{"compound": "amorphous In-Ga-Zn oxide (In:Ga:Zn = 2:1:2)", "system": "In atom (bonded to 5 O; 2.50 Å from the defect) at interstitial H (charge +1; as a hydroxyl; nearest metals Zn at 2.4 Å, In at 2.5 Å, Ga at 2.5 Å, Ga at 2.5 Å and Zn at 2.6 Å)", "method": "LAK on r²SCAN geometries", "remark": "such values missed their lab check, which had only other elements; a learned potential made the glass", "quadrupole coupling C_Q of ¹¹⁵In [MHz]": 335}